Simulation summary

- Ba2AgO2Cl (P-6m2, no. 187): r²SCAN+rVV10 density ρ 4.86 g/cm3, energy relative to competing phases 30 meV per atom, cohesive energy of the solid 4.71 eV per atom
- Cs2S2O7 (Imm2): DFT-r2SCAN volume per atom 20.4 A^3/atom
- LiMnF4 (P1), gap: HSE06, wavelength: 589, thickness: 500: r²SCAN+U with independent particles and HSE06's gap, where absorption reaches 1 per μm (remark: by direct transitions alone, 0.90 eV above the indirect gap) threshold energy hν for an absorption coefficient of 1 per micron 4.13 eV
- Fe2F5·2H2O (Imma): r²SCAN+U (remark: the magnetic order is undecided) largest atom-resolved magnetic moment 4.08 μ_B, saturation magnetisation μ_0M_s 0.00 T, FM stabilisation energy against the most favourable competing order -43 meV per magnetic atom [experiment: saturation moment per atom 0.0654 μB (powder, spontaneous moment, low temperature, magnetization); Fe2F5(H2O)2 (phase not stated): ordered moment 3.8 μB (for Fe, 4.2 K, Fe2+, neutron powder diffraction)]
- Li2CuAsO4 (Pc, no. 7): DFT-r2SCAN volume per atom 10.9 A^3/atom
- cubic SrCuO3: DFT-r2SCAN density ρ 5.88 g/cm3, energy relative to competing phases 129 meV per atom, cohesive energy of the solid 4.37 eV per atom, density of states at the Fermi level 0.51 per eV per atom
- TlOCl (Pmmn, no. 59): DFT-r2SCAN density ρ 6.44 g/cm3, energy relative to competing phases 2 meV per atom
- Pa3Pt3Bi4 (I-43d, no. 220): DFT-r2SCAN density ρ 14.10 g/cm3, energy relative to competing phases -23 meV per atom, cohesive energy of the solid 5.22 eV per atom
- VReCl6 (P-31m, no. 162): r²SCANh volume per atom 26.2 A^3/atom
- KTl2TaTe4 (I-42m, no. 121): r²SCAN+rVV10 calculated bandgap energy 1.76 eV
- TlCr2RuO8 (C2/m, no. 12): DFT-r2SCAN E_form -1.59 eV per atom
- LiY2Ge (Fm-3m, no. 225): DFT-r2SCAN magnetic moment 0.00 μ_B/atom
- Mo3TeS3 (R-3, no. 148): r²SCAN+rVV10 volume per atom 19.6 A^3/atom
- Ca6CuGe (Pmc21): DFT-r2SCAN density ρ 2.40 g/cm3, cohesive energy of the solid 2.77 eV per atom
- CsAu2As (Imma, no. 74): HSE06 with spin-orbit coupling difference between the direct and fundamental band gaps (HSE06+SOC) 0.15 eV, HSE06 energy gap without minus with spin-orbit interaction -0.01 eV
- Cs4CoO2I (C2/c, no. 15): DFT-r2SCAN E_form -1.20 eV per atom